Computed values

compound	space group	system	functional	electron work function [eV]
ReTa (210)	Pm$\bar{3}$m, #221	-	r²SCAN	4.18
Ni$_9$Mg$_2$La (10$\bar{1}$1)	R$\bar{3}$m, #166	-	r²SCAN	3.24
TcTa (100)	Pm$\bar{3}$m, #221	-	r²SCAN	3.12
D019 WCo3	P63/mmc	(10-10) surface	r²SCAN	4.73
C54 titanium digermanide (001)	-	-	r²SCAN	4.15
Mn2VGe	Fm-3m	(210) surface	r²SCAN	3.98
Ir3Si2	P-3m1	(0001) surface	r²SCAN	5.23
MgRhGe2	Cmcm	(112) surface	r²SCAN	4.23
Fe2Co3Al	Cmmm	(110) surface	r²SCAN	4.38
Pt$_5$Pd$_4$Fe (151)	Cmmm, #65	-	r²SCAN	5.32
OsSc$_3$C$_4$ (101)	Immm, #71	-	r²SCAN	2.75
Ti$_6$GeN (10$\bar{1}$0)	R$\bar{3}$m, #166	-	r²SCAN	2.98